First-principles data

* Na2Sn(SH)6 in R-3, rhombohedral: r2SCAN+rVV10 net magnetization 0.0 Bohr magnetons per atom
* Ag3Sn5P6 in I-42m, tetragonal: r2SCAN net magnetization 0.0 Bohr magnetons per atom
* Li2FeO3 in C2/m, monoclinic: r2SCAN+U net magnetization 0.0 Bohr magnetons per atom
* Hf3Ni3Sb4 in I-43d: r2SCAN+rVV10 net magnetization 0.0 Bohr magnetons per atom
* Re3CoSi4 in R3, rhombohedral: r2SCAN net magnetization 0.0 Bohr magnetons per atom
* Ni3AuGe4 in Pm, monoclinic: r2SCAN net magnetization 0.0 Bohr magnetons per atom
* Mo2Ni21B6 in Fm-3m, cubic: r2SCAN (remark: the magnetic order is undecided) net magnetization 0.0 Bohr magnetons per atom
* Ca3LaFe8As8 in C2/m: r2SCAN net magnetization 0.0 Bohr magnetons per atom
* KNaAc2N4H4 in Cm: r2SCAN net magnetization 0.0 Bohr magnetons per atom
* Cr2SnF8 in P-1, triclinic: r2SCAN net magnetization 0.0 Bohr magnetons per atom
* Hg8Cd7PdO16 in P21/c: HSEsol net magnetization 0.0 Bohr magnetons per atom
* PbDyCuSe3 in Pnma, orthorhombic: r2SCAN (remark: 4f moments left out) net magnetization 0.0 Bohr magnetons per atom
* Sr6Mg2Sb2Te5 in P-3m1, trigonal: r2SCAN+rVV10 net magnetization 0.0 Bohr magnetons per atom
* TiFeCo2 in P4/mmm: r2SCAN net magnetization 1.4 Bohr magnetons per atom
* BaBi2Ru8O24 in P21/m: r2SCAN+rVV10 net magnetization 0.0 Bohr magnetons per atom
* Hf5TaC6 in C2/m, monoclinic: r2SCAN net magnetization 0.0 Bohr magnetons per atom
* SrBi2O4 in C2/m, monoclinic: r2SCAN+U net magnetization 0.0 Bohr magnetons per atom
* NiAl6TiO12 in P-1: r2SCAN net magnetization 0.0 Bohr magnetons per atom
* NbO(AsO4) in P21/c: r2SCAN net magnetization 0.0 Bohr magnetons per atom
* NaTa7Nb2W4Se2 in P4/mmm, tetragonal: r2SCAN net magnetization 0.0 Bohr magnetons per atom
* NbVN3 in Cmcm, orthorhombic: r2SCAN (remark: the magnetic order is undecided) net magnetization 0.0 Bohr magnetons per atom
* ZnGeI2Br4 in C2/c, monoclinic: r2SCAN net magnetization 0.0 Bohr magnetons per atom
* Be2Ga5P5Se2 in R3m, rhombohedral: HSE06 net magnetization 0.0 Bohr magnetons per atom
* TiSi2 in Immm: r2SCAN net magnetization 0.0 Bohr magnetons per atom